First-principles data

When a freestanding (-111)-oriented monoclinic HfO2 (P21/c) thin film with a thickness of 5 cation layers (NH-for-O exchange at a coverage of 2 per 44 Å² on each surface) is calculated with PBEsol on r2SCAN+rVV10 geometries (remark: not checked against measurements), the E_surf (mean of both faces, relative to the crystal and free NH3 and H2O at 0 K) is 1.81 J/m2, the energy with respect to the bulk monoclinic (P21/c) phase and isolated NH3 and H2O molecules at 0 K is 493.2 meV per cation and the E_sub per O replaced by NH (referenced to the clean slab, NH3 consumed, H2O formed, negative if favored) is 0.864 eV.

We ran HSE06-D3(BJ)//r2SCAN+rVV10 on the etch reaction ZnO(s) + 2 Hdmae(g) → Zn(dmae)2(g) + H2O(g) (dmae = 2-dimethylaminoethoxide) of bulk ZnO (P63mc) (remark: only r2SCAN+rVV10 has a lab check's verdict) and found that its total reaction energy per atom removed is 1.11 eV.

When the reaction Si* + F* + Ga(NMe2)3(g) → Si(NMe2)* + GaF(NMe2)2(g) at a top Si atom (originally bonded to 3 O and 1 F) on amorphous SiO2 with 4.1 F per nm² (1.45 nm² cell) is calculated with RPBE//r2SCAN+rVV10 (remark: not checked against measurements; a state may be metastable; one patch of a glass that a learned potential made), the ΔE_uptake of the ligand is 0.00 eV.

When 1,2,4-triazole adsorbed on bare Mo(110) (1.12 nm² cell) is calculated with r2SCAN+rVV10, the energy of molecular adsorption, with negative values meaning bound is -2.39 eV.

When an O atom (bonded to 2 In, 1 Ga and 1 Zn; 2.60 Å from the defect) at an O vacancy holding two H (charge 0; as two H on metals; the missing O was bonded to 3 In and 1 Zn; nearest metals Zn at 1.9 Å, In at 2.2 Å, In at 2.2 Å, In at 2.3 Å and Zn at 3.0 Å) in InGaZnO4 (amorphous) is calculated with LAK on r2SCAN geometries (remark: such values missed their lab check; a learned potential made the glass; the sign means little, as η is near 1), the ¹⁷O C_Q is -2.95 MHz.

When an O atom (bonded to 3 In and 1 Ga; 3.67 Å from the defect) at interstitial H (charge -1; as H on metal; nearest metals In at 1.8 Å, In at 1.9 Å, Ga at 2.8 Å, In at 3.4 Å and Ga at 3.5 Å) in amorphous mixed oxide of indium, gallium and zinc in the atomic proportions 2:1:1 is calculated with HSE06 on r2SCAN geometries (remark: such values missed their lab check; a learned potential made the glass; usually not the lowest form at this charge), the ¹⁷O C_Q is -3.57 MHz.

We ran harmonic transition-state theory on r2SCAN+rVV10//rev-vdW-DF2 on CNH* ⟶ CN* + H* at the Si-terminated (011) facet of PtSi (lattice constants b < a < c) (remark: the same calculation in rev-vdW-DF2 missed its lab check on barriers; the saddle is mainly another motion than the bond's breaking) and found that its lg(k_fwd/s⁻¹) at 200 °C is 9.5, its lg(k_fwd/s⁻¹) at 300 °C is 10.0, its lg(k_fwd/s⁻¹) at 400 °C is 10.3 and its lg(k_rev/s⁻¹) at 300 °C, site-normalised, unit coverages is -1.0.

We ran HSE06 on the N_{O} defect in argutite (GeO2) (charge 0, spin 1/2, about C2v symmetry, nucleus: O with 3 Ge at 1.86 to 1.91 Å, 2.89 Å from the atom with the most spin, mean of 2 alike) and found that its ¹⁷O HFC principal value Aii (lowest in magnitude) is 2.15 MHz, its ¹⁷O principal hyperfine coupling constant (middle by magnitude) is 2.59 MHz, its largest-magnitude principal value of the ¹⁷O hyperfine tensor is 3.13 MHz and its A_iso^core(¹⁷O) is -0.42 MHz.

We ran r2SCAN on an extra Ag atom in amorphous Na2Si2O5 (Fermi level at mid-gap) (remark: not checked against measurements; a learned potential made the glass) and found that its preferred charge state is 1 e.

We ran scalar-relativistic Hartree-Fock on a pair of neutral Kr and Ba atoms in vacuum (for the lowest-energy unrestricted determinant found) (remark: unlike r2SCAN's) and found that its number of spin-up minus spin-down electrons with the atoms 1.1 Å apart is 2, its number of spin-up minus spin-down electrons with the atoms 1.2 Å apart is 4, its number of spin-up minus spin-down electrons with the atoms 1.3 Å apart is 4 and its number of spin-up minus spin-down electrons with the atoms 1.6 Å apart is 0.00.

When vacancy-mediated migration of Cu in IrO2 (P4_2/mnm) (substituting for Ir, as a complex with a vacant Ir site) is calculated with optB86b-vdW on r2SCAN geometries (remark: the same calculation in r2SCAN missed its lab check; a structure wasn't relaxed in its final electronic state), the diffusion activation energy at constant vacancy concentration is 4.34 eV.

We ran ωB97M-V/SMD//B3LYP-D4 with no outer waters on [Ti(C3H4O3)(OH)2(H2O)2] in water (distorted octahedral, singlet, ligand bound by 1 alcohol O and 1 carboxyl O; ligand, in any protonation state: L-lactate) and found that its intrinsic atomic orbital partial charge on titanium is 1.47 e, its intrinsic atomic orbital charge on the L-lactate ligand is -1.04 e, its average intrinsic atomic orbital (IAO) charge per OH ligand is -0.38 e, its average H2O ligand charge (IAO) is 0.16 e and its IAO charge on the most positive H is 0.440 e.

When one Kr atom in amorphous carbon hydrogenated to 36 at.% H (model composition C96H54) (most stable site in a single supercell, center 2.89 Å from the nearest unperturbed host atom, shortest guest–host distance d(Kr–H) = 2.90 Å, static) is calculated with r2SCAN+rVV10 (remark: the glass is a bond-switching model), the Bader atomic charge Q(Kr) is 0.00 e, the maximum atomic displacement of the glass is 0.01 Å and the glass strain energy is 0.00 eV.

When a ferroelectric o-phase (Pca21) Hf0.5Zr0.5O2 (111) layer between two grounded Ru (0001) contacts (6-cation-layer ordered-alloy film, hcp Ru coherently strained to it, single domain, atomically abrupt interfaces, cubic fluorite as the polarization reference) is calculated with TASK on r2SCAN+rVV10 geometries (remark: not checked against measurements), the out-of-plane electric field Ez inside the film (negative if antiparallel to P) is 1.5 MV/cm.

We ran LDA on a stack of 3 MoSe2 monolayers arranged AbA, BcB, CaC from bottom to top (stacking listed bottom to top, anions in uppercase, symmetric dual-gate doping, electronic temperature 300 K, fixed atomic positions, step = top minus bottom vacuum potential, both extrapolated to the midplane between the outermost atoms) (remark: the same calculation in r2SCAN+rVV10 missed its lab check) and found that its potential step at a p-type carrier density of 3×10¹³ cm⁻² is -83.2 mV, its potential step at a p-type carrier density of 1×10¹³ cm⁻² is -117.9 mV, its potential step at a p-type carrier density of 0.3×10¹³ cm⁻² is -132.4 mV, its ΔV (undoped) is -139.0 mV, its potential step at an n-type carrier density of 0.3×10¹³ cm⁻² is -130.0 mV and its potential step at an n-type carrier density of 1×10¹³ cm⁻² is -110.7 mV.

When BCl* dissociation to B* and Cl* on the W(110) surface is calculated with harmonic transition-state theory on optB88-vdW//rev-vdW-DF2 (remark: the same calculation in rev-vdW-DF2 missed its lab check on barriers), the lg(k_fwd/s⁻¹) at 200 °C is 6.4, the lg(k_fwd/s⁻¹) at 300 °C is 7.4, the lg(k_fwd/s⁻¹) at 400 °C is 8.1 and the lg(k_rev/s⁻¹) at 300 °C, site-normalised, unit coverages is 3.8.

We ran HSE06 on r2SCAN geometries on a Ga atom (neighbours O at 1.81, 1.86 and 1.87 Å; nearest metal Ga at 2.88 Å; 1.9 Å from the defect) at an O vacancy (charge +1; the missing O was bonded to 3 Ga; nearest metals Ga at 1.6 Å, Ga at 1.9 Å, Ga at 2.4 Å, Zn at 3.5 Å and Zn at 3.7 Å) in amorphous ternary oxide containing gallium and zinc in a mole ratio of 1 to 2 (remark: a learned potential made the glass; this form is never the stable one in HSE06) and found that its spin-up minus spin-down s-electron count in the atomic PAW sphere is 0.048 electrons, its p-orbital spin population in the atom's PAW sphere is 0.080 electrons and its d-orbital spin population in the atom's PAW sphere is 0.016 electrons.

When 2-dimethylaminoethanol adsorbed on bare Cu(111) (non-dissociative adsorption, θ = 1.14 nm⁻²) is calculated with r2SCAN+rVV10, the total Bader charge summed over the adsorbate atoms, net of nuclear charge is 0.01 e and the work function shift upon adsorption is -0.85 eV.

When MgNiGe (Pnma) is calculated with TASK (remark: not checked against measurements), the ρλ along the a axis at constant λ is 24.7 ×10⁻¹⁶ Ω m², the ρλ along the b axis at constant λ is 9.60 ×10⁻¹⁶ Ω m², the ρ₀λ product along c (constant mean free path approximation) is 14.9 ×10⁻¹⁶ Ω m² and the directionally averaged resistivity–mean free path product, constant-λ approximation is 14.2 ×10⁻¹⁶ Ω m².

We ran r2SCAN-D4//ωB97X-D3(BJ) on the gas-phase dissociative electron attachment e⁻ + SiCl2(NHMe2) → SiCl2⁻ + HNMe2 (remark: not checked against measurements) and found that its thermochemical onset at 0 K is -0.12 eV.

We ran transition-state theory on rev-vdW-DF2//r2SCAN+rVV10 on tricarbonyl(trimethylenemethane)ruthenium adsorbed on a full inhibitor layer of ethanol (bound by EtOH → C2H5O* + ½ H2; 5.7 per nm²), less one molecule per cell, on pristine Ru(0001) (A = 1.57 nm², P = 10 Pa) (remark: not checked against measurements; it binds more strongly between the inhibitors; with estimated vibrations) and found that its log₁₀ of the equilibrium fractional surface coverage of the undissociated molecule at 250 °C, reactions excluded is -11.3.

When a ferroelectric o-phase (Pca21) Hf0.5Zr0.5O2 (001) layer between two grounded Mo (110) contacts (8 cation monolayers of ordered alloy, misfit taken up by straining the bcc Mo, abrupt interfaces, no domain walls, 1/2 ML of F added at the top interface (ML = one per outermost cation), upward polarization referred to cubic fluorite) is calculated with PBEsol on r2SCAN+rVV10 geometries (remark: the same calculation in HSE06 missed its lab check), the electron barrier height for polarization directed away from the interface is 1.41 eV, the electron barrier height for polarization directed toward the interface is 1.50 eV, the p-type Schottky barrier with polarisation pointing away from the interface is 2.62 eV and the hole Schottky barrier height with polarization pointing toward the interface is 2.53 eV.

We ran rev-vdW-DF2 on r2SCAN+rVV10 geometries on one N2 molecule in amorphous organosilica (SiCOH) with a quarter of its siloxane linkages replaced by Si-CH2-Si (represented by Si32C16O48H32) (remark: not checked against measurements; the glass is a bond-switching model) and found that its ΔE_sol (free gas → lowest-energy site, negative if exothermic, median over 5 cells) is -0.26 eV.

When the IrF6–purge–SiH3Cl–purge sequence for thermal ALD of IrSi on the Si-terminated IrSi(011) substrate (lattice constants b < a < c) (doses: 10 Pa for 2 s then 100 Pa for 10 s, with 5 s purges) is calculated with a mean-field microkinetic model on optB88-vdW//rev-vdW-DF2 (worse than guessing on published processes) (remark: this model missed its lab check; some by-products' volatility is assumed; saturation is unsure, as dense layers rebuild the surface; self-limited growth), the net Ir GPC at 200 °C is 2.5 atoms/nm² and the net Si GPC at 200 °C is 2.6 atoms/nm².

When F on O's site in amorphous Ga2O3 (at an O site originally bonded to Ga at 1.85 Å, Ga at 1.85 Å, Ga at 1.96 Å, Fermi level at the conduction band minimum, against ½F2 and ½O2) is calculated with HSE06 (remark: a learned potential made the glass; not checked against measurements; one site in one model; the ion has left its site, so it's more like an interstitial near a neutral vacancy), the defect formation energy E^f[X^q] for q = -1 is -0.49 eV.

When a freestanding (111) thin film (t = 0.66 nm) of Rh (Fm-3m) (slab of 3 atomic layers, ordered F adlayer (8 atoms/nm²) on the top surface) is calculated with r2SCAN (remark: not checked against measurements), the surface binding energy per adsorbed F atom with respect to ½ F2 (negative if favourable, not ZPE-corrected) is -2.70 eV.

We ran optB88-vdW//r2SCAN+rVV10 on the reaction O-H* + Mo(NMe2)4 → O-Mo(NMe2)3* + HNMe2 (Mo(NMe2)4 = tetrakis(dimethylamido)molybdenum) on amorphous Al2O3 with 7.2 OH per nm² (1.11 nm² cell) (remark: r2SCAN+rVV10 missed its lab check on barriers; a lower path may exist; a lower, reacted state exists; a structure isn't fully relaxed; one patch of a glass that a learned potential made; the slab has a lower form) and found that its activation energy Ea referenced to the adsorbed state is 0.31 eV.

We ran r2SCAN with half a core hole on an O atom (neighbours Ga at 1.86 Å (which has 4 O), Zn at 2.09 Å (3 O), In at 2.12 Å (6 O), Zn at 2.13 Å (4 O); 3.5 Å from the defect) at an O vacancy (charge 0; the missing O was bonded to 3 In and 1 Zn; nearest metals In at 1.8 Å, Zn at 1.8 Å, In at 2.2 Å, In at 2.9 Å and Zn at 3.7 Å) in amorphous In-Ga-Zn oxide (In:Ga:Zn = 1:1:2) (1 eV broadening, energy scale calibrated to ZnO's measured peak) (remark: such values missed their lab check; a learned potential made the glass) and found that its O K-edge XANES onset energy at σ = 0.25 Mb is 532.63 eV, its O K-edge XAS centroid (528–548 eV) is 538.67 eV, its O K-edge XANES peak energy (peak 1 of 2) is 536.0 eV and its O K-edge XAS peak position (peak 2 of 2) is 539.7 eV.

When a freestanding ZrO2 membrane with (011) faces and 8 cation layers, derived from the polar oIII polymorph (Pca2_1) (polar along c, unpassivated, lateral cell optimized, areas and face polarities as cut) is calculated with r2SCAN+rVV10 (remark: not checked against measurements; the film left that phase as it relaxed, and what it became depends on the search), the mean d(M–O_3c) at the P⁻ surface is 2.14 Å and the average Bader charge of O bonded to 3 cations at the negative polar face is -1.32 e.

We ran PBEsol on HSE06 geometries on the Vac_{La} defect in hexagonal La2O3 (charge 0, spin 1/2, about C1 symmetry, nucleus: La with 7 O at 2.27 to 2.93 Å, 4.74 Å from the atom with the most spin) (remark: a lower, rearranged state exists; the state is in doubt; the isotropic part lacks core polarization) and found that its A_iso(¹³⁹La) is 5.14 MHz and its b(¹³⁹La) (A∥ = a_iso + 2b) is 1.65 MHz.

When diamond-cubic Ge (Fd-3m) (RTA, 300 K) is calculated with HSE06 (partly with r2SCAN force constants) + Boltzmann transport (3- and 4-phonon and isotope scattering), the cut-off frequency below which phonon modes account for 10% of the lattice heat conduction is 0.47 THz, the cut-off frequency below which phonon modes account for 50% of the lattice heat conduction is 1.6 THz and the cut-off frequency below which phonon modes account for 90% of the lattice heat conduction is 4.1 THz.

When interstitial N in Cu2Al3 (P-3m1) is calculated with r2SCAN (remark: not checked against measurements), the defect formation energy relative to the lowest-energy N site at the Cu-rich limit where a native defect becomes spontaneous is 0.65 eV, the defect formation energy relative to the lowest-energy N site at the Al-rich limit where a native defect becomes spontaneous is 1.12 eV and the formation energy relative to the most stable N site, at the midpoint of the chemical potential range is 0.88 eV.